DFT results

Calculations on a La_Hf center in monoclinic HfO₂ (P2₁/c) (charge +1, spin 1, about C1 symmetry, nucleus: Hf with 7 O at 2.02 to 2.45 Å, 2.05 Å from the atom with the most spin) with PBEsol on HSE06 geometries (remark: a lower, rearranged state exists; the isotropic part lacks core polarization) yield an A_iso(¹⁷⁷Hf) of -7.34 MHz and a ¹⁷⁷Hf dipolar HFC A_dip (A∥ = A_iso + 2A_dip) of -0.35 MHz.